pristine Ru(0001), Cl atom (bonded to Al, and to Ru of the surface) of intact adsorbed AlMe2Cl, surface concentration Γ = 0.99 nm⁻² by PBEsol ΔSCF on r2SCAN+rVV10 geometries (remark: its lab check passed, but had no case like this; at best metastable, as a reacted form is lower) => Cl 2p3/2 binding energy (referenced to the Fermi level, calibrated to one measured line) 198.96 eV
pristine Ir(111), Cl atom (in CH3Cl2Si; bonded to Si) of reacted SiMeCl3 (split into CH3Cl2Si (on Ir) and Cl (on Ir)), surface concentration Γ = 0.98 nm⁻² by r2SCAN ΔSCF on r2SCAN+rVV10 geometries (remark: its lab check passed, but had no case like this; other products may be lower) => Cl 2p3/2 binding energy (referenced to the Fermi level, calibrated to one measured line) 198.73 eV
TiN(111) slab capped by a complete O plane in place of the next N plane, with one O–H bond per three capping O atoms, Cl atom (bonded to Ti; one of 4 alike) of intact adsorbed TiCl4, surface concentration Γ = 1.08 nm⁻² by RPBE ΔSCF on r2SCAN+rVV10 geometries (remark: its lab check passed, but had no case like this; an idealized termination) => Cl 2p3/2 binding energy (referenced to the Fermi level, calibrated to one measured line) 197.91 eV
hydroxylated alpha-phase Al$_{2}$O$_{3}$ (0001) with 15.3 × 10¹⁴ bridging OH groups per cm², Cl atom (bonded to Ga; accepting 2 H bonds from O) of intact adsorbed GaCl, surface concentration Γ = 0.73 nm⁻² by PBEsol ΔSCF on r2SCAN+rVV10 geometries (remark: its lab check passed, but had no case like this; partly dissociated, with a bond stretched by over 18%) => Cl 2p3/2 XPS peak position on a binding-energy scale zeroed at the adsorbate-free surface's vacuum level and calibrated with one measured line 201.78 eV